{"formula": "K2BaTa2O7", "sg": "I4/mmm", "xc": "DFT (PBEsol)", "elastic Debye temperature [K]": 410.4}
{"formula": "Al4NP2As", "sg": "P-4m2", "xc": "DFT (PBEsol)", "elastic Debye temperature [K]": 513.4}